Calculated properties

Calculations on Hf2N2Te in P63/mmc with DFT (PBEsol) yield an elastic stiffness constant C33 of 236.4 GPa, an elastic stiffness constant C44 of 77.24 GPa, a Voigt-Reuss-Hill Poisson ratio ν_VRH of 0.304, a longitudinal sound speed in the polycrystalline material of 4.797 km s⁻¹, a polycrystalline shear wave velocity of 2.547 km s⁻¹ and a Θ_D (elastic) of 337.1 K. With DFT (PBEsol), we obtain for Ge₂NbTi₂Zr in P4mm, No. 99 an elastic stiffness constant C33 of 306.5 GPa, an elastic stiffness constant C44 of 81.04 GPa, a Drude plasma energy ħω_p averaged over directions of 3.595 eV, a free-carrier plasma energy in the ab plane of 4.002 eV, a Drude plasma frequency for light polarized along c of 2.599 eV and an orientation-averaged ρλ product of 13.05 10⁻¹⁶ Ω m².